First-principles data

| Crystal | System | Method | Remark | Dissociation energy at 0 K [eV] |
|---|---|---|---|---|
| bond scission in a free AlH2(SiH3) molecule to form AlH2 and SiH3 | - | ωB97M-V//ωB97X-D3(BJ) | not checked against measurements | 3.02 |
| bond scission in a free Rh(SiH3)(CO)3 molecule to form Rh(SiH3)(CO)2 and CO | - | r2SCAN-D4//ωB97X-D3(BJ) | not checked against measurements | 1.53 |
| cleavage of the CF2CI–F bond in gas-phase C2F3I | parent molecule: trifluoroiodoethylene | B2GP-PLYP-D3(BJ)//ωB97X-D3(BJ) | not checked against measurements | 4.83 |
| bond scission in a free CuCl(NH3) molecule to form CuCl and NH3 | - | ωB97M-V//ωB97X-D3(BJ) | not checked against measurements | 1.72 |
| the gas-phase dissociation W(tBu)F5 → W(tBu)F4 + F | - | B2GP-PLYP-D3(BJ)//ωB97X-D3(BJ) | not checked against measurements | 4.24 |
| gas-phase dissociation Ga(allyl)Me → GaMe + allyl | - | CCSD(T)//ωB97X-D3(BJ) | not checked against measurements | 0.79 |
| cleavage of the AsH2–H bond in gas-phase AsH3 | - | ωB97M-V//ωB97X-D3(BJ) | not checked against measurements | 3.10 |
| cleavage of the IrO2–I bond in gas-phase IrO2I | - | B2GP-PLYP-D3(BJ)//ωB97X-D3(BJ) | not checked against measurements | 2.75 |
| gas-phase dissociation Fe(dmbd) → Fe + dmbd | dmbd: 2,3-dimethylbutadiene | r2SCAN-D4//ωB97X-D3(BJ) | not checked against measurements | 1.55 |
| cleavage of the AsBr2–O bond in gas-phase AsOBr2 | - | B2GP-PLYP-D3(BJ)//ωB97X-D3(BJ) | not checked against measurements | 3.22 |
| the gas-phase dissociation GaMe2I → GaMe2 + I | - | r2SCAN-D4//ωB97X-D3(BJ) | not checked against measurements | 3.42 |
| cleavage of the Mn(CO)5–Br bond in gas-phase MnBr(CO)5 | - | PBE0-D3(BJ)//ωB97X-D3(BJ) | not checked against measurements | 2.66 |
| gas-phase dissociation ReO3(OMe) → ReO3 + OCH3 | - | ωB97M-V//ωB97X-D3(BJ) | not checked against measurements | 4.07 |
| gas-phase dissociation Si(iPr)F3 → Si(iPr)F2 + F | - | B2GP-PLYP-D3(BJ)//ωB97X-D3(BJ) | not checked against measurements | 6.95 |
| cleavage of the PtOF–F bond in gas-phase PtOF2 | - | B2GP-PLYP-D3(BJ)//ωB97X-D3(BJ) | not checked against measurements; a ground state's spin is unsure | 2.57 |
| gas-phase dissociation BiPh → Bi + Ph | - | PBE0-D3(BJ)//ωB97X-D3(BJ) | not checked against measurements | 2.29 |
| the gas-phase dissociation Si(NMe2)3(OH) → Si(NMe2)2(OH) + NMe2 | - | B2GP-PLYP-D3(BJ)//ωB97X-D3(BJ) | not checked against measurements | 4.25 |
| the gas-phase dissociation WF6(NMe3) → WF5(NMe3) + F | - | ωB97M-V//ωB97X-D3(BJ) | not checked against measurements | 3.66 |
| bond scission in a free SiCl2(NH2)2 molecule to form SiCl2(NH2) and NH2 | - | PBE0-D3(BJ)//ωB97X-D3(BJ) | not checked against measurements | 4.56 |
| gas-phase dissociation SnCl3(acac) → SnCl2(acac) + Cl | acac: acetylacetonato | PBE0-D3(BJ)//ωB97X-D3(BJ) | not checked against measurements | 3.42 |
| the gas-phase dissociation GaEt2Cl → GaEt2 + Cl | - | B2GP-PLYP-D3(BJ)//ωB97X-D3(BJ) | not checked against measurements | 4.70 |
| gas-phase dissociation Ge(dmamp)2 → Ge(dmamp) + dmamp | dmamp: 1-dimethylamino-2-methyl-2-propoxo | PBE0-D3(BJ)//ωB97X-D3(BJ) | not checked against measurements | 3.84 |
| cleavage of the RuCl3–F bond in gas-phase RuFCl3 | - | CCSD(T)//ωB97X-D3(BJ) | not checked against measurements; some of this molecule's thresholds have a large triples correction; a ground state's spin is unsure | 3.18 |
| gas-phase dissociation InCl(NEt2) → In(NEt2) + Cl | - | PBE0-D3(BJ)//ωB97X-D3(BJ) | not checked against measurements | 2.53 |